{"compound": "Si(111), with one H on each top Si atom, then modified (added H: 6.9 per nm²)", "system": "recoil ejection of H from the surface, kick along the outward normal to the H atom, which has 1 H-Si bond to the surface and is outermost, 1.15 nm² cell at 0 K", "method": "r2SCAN+rVV10 on r2SCAN geometries", "remark": "the same calculation in r2SCAN missed its lab check on differences between elements' cohesive energies", "frozen-geometry removal energy E_rem of neutral H [eV]": 3.83}